Calculated properties

When Cr-alloyed Mo(110), with a top-layer Cr fraction of 0.25 is calculated with GGA-PBEsol (remark: the added element's arrangement is assumed), the d-band center ε_d (top-layer Cr, vs. E_F) is -0.12 eV and the d-band center ε_d (top-layer Mo, vs. E_F) is -0.21 eV.